First-principles data

When monoclinic CeMnO₆Sr₂ (space group P2₁/c) is calculated with r²SCAN, the G-modulus is 64 GPa and the tensile modulus is 168 GPa.

When orthorhombic CuGa₂Ti₃ (space group Cmmm) is calculated with r²SCAN, the G-modulus is 66 GPa and the tensile modulus is 169 GPa.

We ran r²SCAN on rhombohedral BiCu₄P₁₀ (space group R3m) and found that its G-modulus is 52 GPa and its tensile modulus is 131 GPa.

When monoclinic CoNi₃Si₄ (space group Pm) is calculated with GGA-PBEsol, the G-modulus is 82 GPa and the tensile modulus is 216 GPa.

We ran r²SCAN on cubic Ir₄LuTh (space group F4̄3m) and found that its G-modulus is 88 GPa and its tensile modulus is 234 GPa.

When orthorhombic CHfNb (space group Imma) is calculated with r²SCAN, the G-modulus is 81 GPa and the tensile modulus is 211 GPa.

When C15 Al₂Y is calculated with r²SCAN, the G-modulus is 69 GPa and the tensile modulus is 163 GPa.

When CF-type Al₂CaO₄ is calculated with r2SCAN+rVV10, the G-modulus is 141 GPa and the tensile modulus is 344 GPa.

We ran r²SCAN on Li2HgHfF8 (space group I-4) and found that its G-modulus is 26 GPa and its tensile modulus is 72 GPa.

We ran r²SCAN on monoclinic O₁₂Os₂Y₅ (space group C2/m) and found that its G-modulus is 79 GPa and its tensile modulus is 207 GPa.

We ran r²SCAN on ScNiC2 (space group P4/nmm) and found that its G-modulus is 100 GPa and its tensile modulus is 257 GPa.

When orthorhombic AlPd₂Sr (space group Pmmn) is calculated with r²SCAN, the G-modulus is 24 GPa and the tensile modulus is 64 GPa.

We ran r2SCAN+rVV10 on tetragonal CoFe₄ (space group I4/mmm) and found that its G-modulus is 98 GPa and its tensile modulus is 252 GPa.

When monoclinic CuGa₃NaZn (space group C2/m) is calculated with r²SCAN, the G-modulus is 42 GPa and the tensile modulus is 102 GPa.

When Sc23WSe24S24 (space group P1) is calculated with r²SCAN, the G-modulus is 34 GPa and the tensile modulus is 85 GPa.

When orthorhombic AsCuPtS₂ (space group Cmc2₁) is calculated with r²SCAN, the G-modulus is 53 GPa and the tensile modulus is 137 GPa.